[SCAN] α-molybdenum diboride: density of states within about 0.2 eV of the Fermi level = 0.474 states/eV per atom, mean Fermi velocity = 6.762 10⁵ m/s
[DFT (PBEsol)] defect chalcopyrite zinc thiogallate: density = 3.880 g/cm³, lattice constant a = 5.255 Å, lattice constant c = 10.32 Å, mean distance from the S site to its 3 nearest neighbours = 2.299 Å [lab value: density 3.8 g/cm³ (defect chalcopyrite, structure uncertain), a = 5.274, c = 10.44 Å (defect chalcopyrite, 298 K, structure uncertain)]